Calculated properties

With DFT-PBE, we obtain for tetragonal B2NAs [P-4m2] (-1.5% uniaxial deformation along [001]) a mean atomic volume of 9.6 Å³/atom. Calculations on orthorhombic Fe2PtNi [Cmmm] (+1.5% (010) biaxial strain) with EAM (force field) yield a mean atomic volume of 11.9 Å³/atom. With DFT-PBEsol, we obtain for PbSb2O6-type calcium metaantimonate [P-31m] a length of lattice vector a of 5.277 Å, a lattice constant c of 5.020 Å, a crystallographic density Dx of 5.206 g cm⁻³, a mean nearest-neighbor separation of 2.051 Å, a shortest bond length from O to its first coordination sphere of 2.008 Å and a first-shell O bond distance (max.) of 2.008 Å. Measurements on CaSb2O6 (P-31m) find a = 5.23, c = 5.02 Å (PbSb2O6 type). With MACE-MPA-0 (machine-learned potential), we obtain for L10 AuCu [P4/mmm] a Voigt–Reuss–Hill shear modulus of 33.42 GPa, a Hill Young's modulus EH of 92.42 GPa, an elastic stiffness constant C11 of 162.7 GPa, an elastic stiffness constant C12 of 110.9 GPa, an elastic stiffness constant C13 of 124.2 GPa and an elastic stiffness constant C33 of 141.3 GPa. Experimentally, AuCu (fcc, Fm-3m) has a Young's modulus of 102.97 GPa (polycrystal). Calculations on orthorhombic HfSiO4 (hafnium silicate) [Cmmm] with GW (G0W0 from PBE) yield a computed direct gap Eg,dir of 3.765 eV. Calculations on RuSi2 [Fm-3m] (on the lattice of CoSi2) with DFT-PBEsol yield a mean nearest-neighbor separation of 2.300 Å and a mean Ru-site bond distance (CN = 8) of 2.300 Å. Calculations on rhombohedral Li2CdMn3O8 [R-3m] (-3% (11-20) biaxial strain) with MACE-MPA-0 (machine-learned potential) yield a mean atomic volume of 11.3 Å³/atom. Calculations on hexagonal Ti3Co3GeSi2 [P-62m] (P = 12 GPa) with DFT-PBEsol yield a volume change of -5.309 %.